Computed values

Formula, System, Theory, Remark, Result
clean (110) surface of tungsten, "reaction HfCl4 → HfCl3* + Cl* at a full inhibitor layer of CF3C2H4SH (bound by CF3C2H4SH → C3H4SF3* + ½ H2; 6.1 per nm²), surface cell area 1.48 nm²", r2SCAN+rVV10, "not checked against measurements; a higher saddle may lie on the way; an inhibitor lifts off the surface, over an unknown barrier; from a constrained structure, not a true saddle; includes a rearrangement of the surface; the inhibitors move aside, over an unknown barrier; the top may be a constrained point on the way into the layer", "E_TS relative to the separated reactants 2.46 eV; ΔE‡ shift of the TS level by the inhibitor (inhibited − uninhibited, best site on each) 5.48 eV"
clean (111) surface of copper, "reaction [C4H9S]* + Ru(EtCp)(dmpd) → dmpd* + [C4H9S]Ru(EtCp) (Ru(EtCp)(dmpd) = (2,4-dimethylpentadienyl)(ethylcyclopentadienyl)ruthenium) at a full inhibitor layer of butanethiol (bound by BuSH → C4H9S* + ½ H2; 6.1 per nm²), less one molecule per cell,, surface cell area 1.48 nm²", rev-vdW-DF2//r2SCAN+rVV10, "not checked against measurements; an inhibitor lifts off the surface, over an unknown barrier; from a constrained structure, not a true saddle; its electronic state is in doubt", E_TS relative to the separated reactants 4.62 eV; activation barrier from the adsorbed state 5.16 eV
non-crystalline SiO2 with 4.1 surface OH groups per square nanometer, "reaction C6H6O3P* + H* → PhPO3H2 at a full inhibitor layer of phenylphosphonic acid (bound by PhPO3H2 + OH* → PC6H6O3* + H2O; 3.4 per nm²), surface cell area 1.45 nm²", r2SCAN+rVV10, one patch of a glass that a learned potential made; the slab has a lower form, d(O–Si) of the new bond in the product 1.68 Å
amorphous HfO2 with 6.7 OH per nm², "reaction Hf(NO3)4 → Hf(NO3)3* + NO3* at a full inhibitor layer of aniline (bound by aniline + OH* → C6H6N* + H2O; 4.2 per nm²), 1.19 nm² cell", rev-vdW-DF2//r2SCAN+rVV10, "not checked against measurements; a higher saddle may lie on the way; from a constrained structure, not a true saddle; one patch of a glass that a learned potential made", "E_TS relative to the separated reactants 2.39 eV; ΔE‡ shift of the TS level by the inhibitor (inhibited − uninhibited, best site on each) 4.14 eV"
"β-Si3N4(0001) with 6.0 OH and 6.0 NH per nm², carrying the product of O-H* + Ru(dmpd)2 → O-Ru(dmpd)* + Hdmpd", "reaction Ru(dmpd)* + H2 → RuH(dmpd)* + H* (with that H on an atom that held the fragment), lateral cell area 1.50 nm², under 10 Pa of gas", transition-state theory on HSE06-D3(BJ)//r2SCAN+rVV10, "not checked against measurements; the precursor's own reaction is doubtful; the product can fall back, so it assumes a further step that takes 1 s; the slab has a lower form", "log₁₀ of the net reaction rate per surface site (s⁻¹) at 150 °C, side reactions ignored -12.3; log₁₀ of the net reaction rate per surface site (s⁻¹) at 250 °C, side reactions ignored -12.0; log₁₀ of the net reaction rate per surface site (s⁻¹) at 350 °C, side reactions ignored -11.9; log₁₀ of the net reaction rate per surface site (s⁻¹) at 450 °C, side reactions ignored -11.7"
clean (111) surface of rhodium, "reaction Hf(NMe2)4 → C8H23HfN4* + H* (by C-H scission; Hf(NMe2)4 = tetrakis(dimethylamido)hafnium) at a full inhibitor layer of butanethiol (bound by BuSH → C4H9S* + ½ H2; 7.0 per nm²), lateral cell area 0.99 nm², under 10 Pa of gas", transition-state theory on rev-vdW-DF2//r2SCAN+rVV10, "not checked against measurements; a surface atom is drawn up, over an unknown barrier; from a constrained structure, not a true saddle; its electronic state is in doubt; r2SCAN+rVV10's magnetism here may be an artefact; the final products' energy is unknown; with estimated vibrations", "log₁₀ of the net reaction rate per surface site (s⁻¹) at 150 °C, side reactions ignored -91.5; log₁₀ of the net reaction rate per surface site (s⁻¹) at 250 °C, side reactions ignored -75.3; log₁₀ of the net reaction rate per surface site (s⁻¹) at 350 °C, side reactions ignored -64.3"
bare TiN(100), "reaction Mo(CO)6 → Mo(CO)5* + CO* at a full inhibitor layer of thiophene (bound by thiophene → C4H3S* + ½ H2; 3.9 per nm²), less one molecule per cell,, 1.78 nm² cell", r2SCAN+rVV10, "the inhibitors move aside, over an unknown barrier", net Bader charge of the reacting Mo atom at the TS 1.39 e; net Bader charge of the reacting C atom at the TS 0.84 e
"hydroxylated monoclinic ZrO2(-111), with 4.5 bridging OH per nm², carrying the product of O-H* + Ru(dmpd)2 → O-Ru(dmpd)* + Hdmpd", "reaction Ru(dmpd)* + H2 → RuH(dmpd)* + H* (with that H on an atom that held the fragment), lateral cell area 1.33 nm², under 10 Pa of gas", transition-state theory on rev-vdW-DF2//r2SCAN+rVV10, not checked against measurements; includes a rearrangement of the surface; the precursor's own reaction is doubtful, "Arrhenius activation energy for reaction from the adsorbed state (250 °C) 0.81 eV; log k (base 10, k in s⁻¹) for the surface reaction from the adsorbed state at 250 °C 6.0; log10(r_fwd / s⁻¹) per site at 250 °C, reverse reaction neglected -2.3"
H-terminated Si(110) (one H per top-layer Si atom), "reaction Si-H* + HfCp(NMe2)3 → Si-Hf(C5H5)(NMe2)2* + HNMe2 (HfCp(NMe2)3 = (cyclopentadienyl)tris(dimethylamido)hafnium), surface cell area 1.25 nm²", rev-vdW-DF2//r2SCAN+rVV10, not checked against measurements, "reaction energy including product desorption, relative to the separated reactants 0.18 eV"
clean (0001) surface of ruthenium, "reaction [C4H7O2]* + Ru(tmm)(CO)3 → [C4H7O2]Ru(tmm)(CO)2* + CO (Ru(tmm)(CO)3 = tricarbonyl(trimethylenemethane)ruthenium) at a full inhibitor layer of butanoic acid (bound by nPrCOOH → C4H7O2* + ½ H2; 6.3 per nm²), less one molecule per cell,, surface cell area 1.57 nm²", rev-vdW-DF2//r2SCAN+rVV10, "not checked against measurements; from a constrained structure, not a true saddle", E_TS relative to the separated reactants 5.13 eV; activation barrier from the adsorbed state 5.42 eV
molybdenum (110) surface with an ordered (2×1) oxygen adlayer in three-fold hollows at half-monolayer coverage, "MoCl5 adsorbed on a full inhibitor layer of aniline (bound by aniline → C6H6N* + ½ H2; 3.9 per nm²), less one molecule per cell,, surface cell area 1.82 nm²", r2SCAN+rVV10, "the adsorbed precursor is ionized, so this holds only at about one per cell", d_min(Cl_molecule–H_inhibitor) 2.59 Å; Mo height of the precursor above the pristine layer's top heavy atom 1.0 Å; Bader net charge of the adsorbate -0.69 e
clean Cu(111) compared with amorphous SiO2 with an OH density of 4.1 nm⁻², "initial uptake of Co(CO)3(NO) with no inhibitor, precursor gas at 10 Pa", transition-state theory on rev-vdW-DF2//r2SCAN+rVV10 (no better than guessing on published processes), "this method missed its lab check on sticking probabilities; first steps on ideal surfaces, not a film's selectivity; one patch of a glass that a learned potential made; the limits are for a further step that takes 1 s or no time; the slab has a lower form; this approach missed its lab check on selectivity", "lower limit of log10 r_uptake(Cu(111)) − log10 r_uptake(SiO2) at 150 °C 11.2; lower limit of log10 r_uptake(Cu(111)) − log10 r_uptake(SiO2) at 250 °C 6.4; lower limit of log10 r_uptake(Cu(111)) − log10 r_uptake(SiO2) at 350 °C 3.2; orders of magnitude by which uptake on Cu(111) is faster than on SiO2 at 150 °C, upper limit 14.9; orders of magnitude by which uptake on Cu(111) is faster than on SiO2 at 250 °C, upper limit 12.0; orders of magnitude by which uptake on Cu(111) is faster than on SiO2 at 350 °C, upper limit 10.0"
non-crystalline Ta2O5 with 4.7 surface OH groups per square nanometer, "tetrakis(dimethylamido)hafnium adsorbed on a full inhibitor layer of bis(dimethylamino)dimethylsilane (bound by SiMe2(NMe2)2 + H* → SiC4H12N* + C2H7N; 3.1 per nm²), surface cell area 1.27 nm²", HSE06-D3(BJ)//r2SCAN+rVV10, not checked against measurements; one patch of a glass that a learned potential made; the slab has a lower form, ΔE_ads for the molecularly adsorbed state (negative = stable) -0.73 eV
"Si(100)-(2×1) with one H and one OH per dimer, OH on the same side of the row throughout, versus amorphous SiO2 carrying 4.1 OH per square nanometre", "initial uptake of tricarbonyl(trimethylenemethane)ruthenium with no inhibitor, precursor gas at 10 Pa", transition-state theory on r2SCAN+rVV10 (no better than guessing on published processes), "this method missed its lab check on sticking probabilities; first steps on ideal surfaces, not a film's selectivity; one patch of a glass that a learned potential made; the limits are for a further step that takes 1 s or no time; the reference surface relaxed to a lower form; the slab has a lower form; this approach missed its lab check on selectivity", lower limit of log10 of the uptake rate on hydroxylated Si over that on SiO2 (150 °C) -4.7; lower limit of log10 of the uptake rate on hydroxylated Si over that on SiO2 (250 °C) -6.2; lower limit of log10 of the uptake rate on hydroxylated Si over that on SiO2 (350 °C) -7.1; upper limit of log10 of the uptake rate on hydroxylated Si over that on SiO2 (150 °C) -3.7; upper limit of log10 of the uptake rate on hydroxylated Si over that on SiO2 (250 °C) -1.4; upper limit of log10 of the uptake rate on hydroxylated Si over that on SiO2 (350 °C) 0.9
"hydroxylated rutile SnO2(110), with 4.7 terminal OH and 4.7 bridging OH per nm²", "reaction O-H* + MoF6 → O-MoF5* + HF, 1.29 nm² cell, gas at 10 Pa", transition-state theory on optB88-vdW//r2SCAN+rVV10, "r2SCAN+rVV10 missed its lab check on sticking probabilities; a lower path may exist; a proton moves first, over the path's highest saddle; includes a surface proton's move; other bonds change too; sensitive to the slab's thickness", "log₁₀ of the net reaction rate per surface site (s⁻¹) at 150 °C, side reactions ignored 2.4; log₁₀ of the net reaction rate per surface site (s⁻¹) at 250 °C, side reactions ignored 1.8; log₁₀ of the net reaction rate per surface site (s⁻¹) at 350 °C, side reactions ignored 1.4; log₁₀ of the net reaction rate per surface site (s⁻¹) at 450 °C, side reactions ignored 1.1"
"hydroxylated wurtzite ZnO(0001), with 5.6 bridging OH per nm²", "reaction [C6H6N]* + MoCl5 → Cl* + [C6H6N]MoCl4 at a full inhibitor layer of aniline (bound by aniline + OH* → C6H6N* + H2O; 4.9 per nm²), less one molecule per cell,, 1.44 nm² cell, gas at 10 Pa", transition-state theory on r2SCAN+rVV10, "not checked against measurements; from a constrained structure, not a true saddle; in the adsorbed product the ligand only bridges to the surface; its electronic state is in doubt; other bonds change too; the polar slab has an unscreened field; the reference layer relaxed to a lower form; with estimated vibrations", log10 of the rate constant of the reverse reaction in s⁻¹ at 400 °C -2.9